Q: What does DFT-r2SCAN give for B substituting for Si at the Σ3 (111)[1-10] symmetric tilt grain boundary in diamond-cubic Si (most stable site, charge 0, one solute atom per 1.16 nm²) (remark: a carrier is delocalized, so it depends on the cell's size)?
A: The d_min(B-Si) at the B solute is 2.08 angstrom, the Bader charge on the B solute atom is -1.31 e and the V_Voronoi of the B solute is 14.9 Å³.

Task: estimate the r2SCAN with half a core hole result for an O atom (neighbours Zn at 1.99 Å (which has 4 O), In at 2.21 Å (5 O), In at 2.26 Å (6 O), In at 2.35 Å (6 O)) in amorphous In-Ga-Zn oxide (In:Ga:Zn = 5:1:3) (defect-free, quenched sample 6, 1 eV broadening, energy scale calibrated to ZnO's measured peak) (remark: not checked against measurements; a learned potential made the glass).
Answer: O K-edge XAS peak cross-section (1st of 3 peaks) 1.16 Mb, O K-edge absorption cross section at the 2nd of 3 peaks 0.91 Mb and O K-edge XAS peak height (absolute cross section, 3rd of 3 peaks) 0.47 Mb

Task: estimate the detailed balance with unit sticking on optB88-vdW//rev-vdW-DF2 result for AlH2(CH3)* on Al/Cu-terminated θ-CuAl2(101) (remark: the same calculation in rev-vdW-DF2 missed its lab check on binding energies).
Answer: desorption rate constant at 200 °C, log10(k/s⁻¹) 1.1, desorption rate constant at 300 °C, log10(k/s⁻¹) 3.8 and desorption rate constant at 400 °C, log10(k/s⁻¹) 5.8

Task: estimate the HSE06 on r2SCAN geometries result for a Zn atom (bonded to 5 O; 2.71 Å from the defect) at interstitial H (charge +1; as a hydroxyl; nearest metals Zn at 2.5 Å, Zn at 2.5 Å, Zn at 2.7 Å, Zn at 2.7 Å and In at 2.8 Å) in amorphous In-Zn oxide (In:Zn = 1:2) (remark: such values missed their lab check; a learned potential made the glass).
Answer: C_Q (e²qQ/h) of ⁶⁷Zn 24.6 MHz

Task: estimate the DFT-r2SCAN result for the P-Sb pair (PGe–SbGe) in α-Ge (at the measured lattice, charge 0, C3v symmetry, local vibrational mode: the only one, 2-fold degenerate).
Answer: harmonic vibrational frequency 376 1/cm and harmonic frequency calculated in the 64-atom host supercell with one k-point 386 1/cm

Task: estimate the r2SCAN-D4//rev-vdW-DF2 result for solid C18H45B3N6 (SMILES CC(C)N(B1NB(N(C(C)C)C(C)C)NB(N(C(C)C)C(C)C)N1)C(C)C) (molecular crystal, space group Cc, 2 formula units per primitive cell) (remark: the same calculation in rev-vdW-DF2 missed its lab check on differences between like compounds; melting and decomposition are ignored).
Answer: log10(p_vap/Pa) at 25 °C -2.4, log10(p_vap/Pa) at 125 °C 2.7, log10(p_vap/Pa) at 175 °C 4.4, log10(p_vap/Pa) at 225 °C 5.8 and sublimation temperature at 1 Torr vapor pressure 383 K

Task: estimate the HSE06 band edges on the r2SCAN+rVV10 line-up result for a zero-bias junction of FE Hf0.5Zr0.5O2(001) (Pca2_1) with N-terminated TiN(111) on both sides (10 cation planes thick, ordered alloy, rock-salt TiN strained to fit the film, abrupt single-domain model, polarization counted from cubic fluorite) (remark: this method missed its lab check; an electrode reconstructed).
Answer: electron Schottky barrier height with polarization pointing away from the interface 3.04 eV, n-type SBH (polarization into the interface) 4.69 eV, hole barrier Φh at the interface with negative bound polarization charge 2.75 eV and hole barrier height for polarization directed toward the interface 1.10 eV

Q: What does DFT-r2SCAN give for an unsupported (112) film with a thickness of 1.13 nm, made of NbAs [I4_1md, No. 109] (10 atomic layers, unlike faces with the top one Nb-terminated, with 3.2 O atoms/nm² adsorbed in an ordered layer on the top face) (remark: not checked against measurements; magnetic here, unlike the bulk, perhaps spuriously)?
A: The oxygen adsorption energy ΔE_ads per adatom (referenced to ½ O2, negative if favorable, without zero-point correction) is -4.27 eV.